[DFT-HSE06] Ag4Ge2TeS5 (Cm): mixing energy relative to Ag2GeS3 and Ag2GeTe3 in the Cmc21 structure = 13.08 meV/atom